Relaxed structures from a DFT study of the aqueous cleavage of the Si-Si bond of Si(OH)3-SiH2SiH3 (a cluster model of silicon) by OH⁻; 3 further explicit waters

They can include metastable forms and fragments. Learned potentials proposed many of the starting structures.

The reactants' complex (15 H, 7 O and 3 Si atoms, charge -1, singlet), relaxed in B3LYP-D4 in a continuum of water:
25
pbc="F F F"
O 0.178 1.028 -2.176
Si 0.487 -0.164 -1.06
O 1.403 -1.221 -1.956
O -0.819 -0.811 -0.407
Si 1.814 0.746 0.664
Si 0.597 2.284 1.956
O -2.717 0.815 0.341
O -1.75 2.781 -1.278
O -0.668 -3.233 0.546
O 1.753 -3.621 -0.639
H -0.484 1.707 -1.895
H 1.586 -2.093 -1.531
H -1.984 0.16 0.091
H 2.284 -0.321 1.6
H 3.043 1.445 0.181
H 1.395 2.851 3.079
H -0.607 1.636 2.546
H 0.126 3.426 1.123
H -2.58 1.003 1.281
H -2.16 2.151 -0.629
H -1.332 3.464 -0.732
H -1.386 -3.746 0.148
H -0.771 -2.293 0.177
H 1.73 -4.385 -1.235
H 0.865 -3.609 -0.195

The products' complex (15 H, 7 O and 3 Si atoms, charge -1, singlet), relaxed in B3LYP-D4 in a continuum of water:
25
pbc="F F F"
O 2.514 1.604 -0.859
Si 1.089 1.974 -0.081
O 0.666 0.952 1.052
O -0.026 2.156 -1.288
Si -0.077 -1.809 -1.564
Si -0.614 -2.967 0.406
O 2.278 -1.048 1.65
O -1.802 0.805 1.831
O -2.621 1.503 -0.652
O 1.404 3.462 0.595
H 2.505 0.799 -1.397
H 1.668 -0.288 1.399
H -0.967 1.939 -1.075
H 1.24 -1.132 -1.465
H -0.013 -2.781 -2.689
H -0.88 -2.048 1.54
H -1.839 -3.779 0.17
H 0.487 -3.891 0.784
H -1.122 -0.804 -1.88
H -0.822 0.838 1.557
H -2.429 1.187 0.271
H -1.97 -0.12 2.064
H -2.818 0.697 -1.154
H 2.549 -1.433 0.805
H 1.598 4.185 -0.019

An intermediate (15 H, 7 O and 3 Si atoms, charge -1, singlet), relaxed in B3LYP-D4 in a continuum of water:
25
pbc="F F F"
O -2.726 -0.752 1.476
Si -1.325 -0.296 0.632
O -0.617 0.358 2.12
O -1.339 1.257 -0.068
Si 0.546 -1.732 0.413
Si 2.163 -0.815 -1.026
O 1.829 1.445 2.369
O -1.971 -0.944 -0.938
O 0.945 2.83 0.058
O -1.316 0.016 -3.374
H -3.409 -1.109 0.892
H -2.044 -1.908 -0.971
H -1.701 1.277 -0.966
H 1.271 -2.074 1.675
H 0.16 -3.039 -0.202
H 3.141 -1.834 -1.505
H 2.945 0.256 -0.351
H 1.536 -0.212 -2.235
H 0.952 0.976 2.287
H 1.395 2.432 0.833
H 2.497 0.768 2.187
H -1.171 1.028 2.551
H 0.121 2.295 -0.016
H -1.525 -0.367 -2.481
H -0.356 0.144 -3.362

An intermediate (15 H, 7 O and 3 Si atoms, charge -1, singlet), relaxed in B3LYP-D4 in a continuum of water:
25
pbc="F F F"
O 0.226 1.275 0.916
Si -0.058 0.326 2.227
O 1.367 0.124 2.997
O -1.119 0.986 3.29
Si -2.267 1.594 -1.154
Si -1.913 0.087 -2.939
O -0.781 -1.072 1.793
O 1.948 -0.06 -0.782
O 0.154 -2.147 -0.512
O 3.415 -0.753 1.447
H -0.572 1.442 0.301
H 2.141 -0.206 2.469
H -0.537 -2.065 -1.189
H -2.625 2.807 -2.003
H -3.688 1.153 -0.821
H -2.908 -0.005 -4.059
H -0.605 0.329 -3.631
H -1.805 -1.331 -2.453
H -0.472 -1.501 0.95
H 2.231 0.39 -1.593
H 1.376 0.578 -0.292
H 0.823 -1.465 -0.758
H -0.859 1.797 3.751
H 3.498 -1.718 1.488
H 3.029 -0.566 0.559
